Computed values

KFeO2 (Pna2_1, No. 33) (gap: own, wavelength: 589, thickness: 500) was studied in r2SCAN+U with independent particles and r2SCAN+U's gap, at 589 nm, where its refractive index at 589 nm (for photon energies below the direct gap) equals 2.01 and its birefringence at 589 nm (if below the direct band gap) equals 0.020.
Within r2SCAN+rVV10 with independent particles and HSE06's gap, at 589 nm, vacancy-ordered double perovskite Cs2HfBr6 (gap: HSE06, wavelength: 589, thickness: 500) is found to have a refractive index at 589 nm (for photon energies below the direct gap) of 1.93 and a birefringence at 589 nm (if below the direct band gap) of 0.000.
Within r2SCAN with independent particles and G0W0's gap, at 589 nm, Cs3AlO3 (P2_1/c, No. 14) (gap: G0W0, wavelength: 589, thickness: 500) is found to have a refractive index at 589 nm (for photon energies below the direct gap) of 1.74 and a birefringence at 589 nm (if below the direct band gap) of 0.012.
Within PBE with independent particles and HSE06's gap, at 589 nm, Ba3Er4O9 (R3, No. 146) (gap: HSE06, wavelength: 589, thickness: 500) (remark: 4f levels left out) is found to have a refractive index at 589 nm (for photon energies below the direct gap) of 2.01 and a birefringence at 589 nm (if below the direct band gap) of 0.025.
rhombohedral CsGeCl3 (gap: G0W0, wavelength: 589, thickness: 500) was studied in r2SCAN+rVV10 with independent particles and G0W0's gap, at 589 nm, where its refractive index at 589 nm (for photon energies below the direct gap) equals 1.99 and its birefringence at 589 nm (if below the direct band gap) equals 0.039.
Within r2SCAN with independent particles and HSE06's gap, at 589 nm, double perovskite La2ZnPtO6 (gap: HSE06, wavelength: 589, thickness: 500) is found to have a refractive index at 589 nm (for photon energies below the direct gap) of 2.37 and a birefringence at 589 nm (if below the direct band gap) of 0.028.
Within r2SCAN+rVV10 with independent particles and HSE06's gap, at 589 nm, Tl2AgGaF6 (R-3) (gap: HSE06, wavelength: 589, thickness: 500) is found to have a refractive index at 589 nm (for photon energies below the direct gap) of 1.80 and a birefringence at 589 nm (if below the direct band gap) of 0.023.
MnPO3F (P6_3mc, No. 186) (gap: HSE06, wavelength: 589, thickness: 500) was studied in r2SCAN+rVV10 with independent particles and HSE06's gap, at 589 nm, where its refractive index at 589 nm (for photon energies below the direct gap) equals 1.63 and its birefringence at 589 nm (if below the direct band gap) equals 0.002.
Ag2In2GeS6 (Cc, No. 9) (gap: G0W0, wavelength: 589, thickness: 500) was studied in r2SCAN+rVV10 with independent particles and G0W0's gap, at 589 nm, where its refractive index at 589 nm (for photon energies below the direct gap) equals 2.58 and its birefringence at 589 nm (if below the direct band gap) equals 0.049.
Rb2Se (P-62m, No. 189) (gap: HSE06, wavelength: 589, thickness: 500) was studied in r2SCAN+rVV10 with independent particles and HSE06's gap, at 589 nm, where its refractive index at 589 nm (for photon energies below the direct gap) equals 2.02 and its birefringence at 589 nm (if below the direct band gap) equals 0.015.
Within r2SCAN+rVV10 with independent particles and HSE06's gap, at 589 nm, IrPS (Pca2_1, No. 29) (gap: HSE06, wavelength: 589, thickness: 500) is found to have a refractive index at 589 nm (for photon energies below the direct gap) of 3.71 and a birefringence at 589 nm (if below the direct band gap) of 0.024.
Within r2SCAN with independent particles and HSE06's gap, at 589 nm, RbLaO2 (R-3m, No. 166) (gap: HSE06, wavelength: 589, thickness: 500) is found to have a refractive index at 589 nm (for photon energies below the direct gap) of 1.88 and a birefringence at 589 nm (if below the direct band gap) of 0.088.
NaSH (P2_1/m, No. 11) (gap: G0W0, wavelength: 589, thickness: 500) was studied in r2SCAN with independent particles and G0W0's gap, at 589 nm, where its refractive index at 589 nm (for photon energies below the direct gap) equals 1.74 and its birefringence at 589 nm (if below the direct band gap) equals 0.022.
LiMnVO4 (Cmcm, No. 63) (gap: own, wavelength: 589, thickness: 500) was studied in r2SCAN+U with independent particles and r2SCAN+U's gap, at 589 nm, where its refractive index at 589 nm (for photon energies below the direct gap) equals 2.42 and its birefringence at 589 nm (if below the direct band gap) equals 0.173.
Rb2WNF5 (I4mm, No. 107) (gap: HSE06, wavelength: 589, thickness: 500) was studied in r2SCAN with independent particles and HSE06's gap, at 589 nm, where its refractive index at 589 nm (for photon energies below the direct gap) equals 1.58 and its birefringence at 589 nm (if below the direct band gap) equals 0.194.
CaLa2Cu2O6 (I4/mmm) (gap: HSE06, wavelength: 589, thickness: 500) was studied in r2SCAN with independent particles and HSE06's gap, at 589 nm, where its refractive index at 589 nm (for photon energies below the direct gap) equals 2.44 and its birefringence at 589 nm (if below the direct band gap) equals 0.489.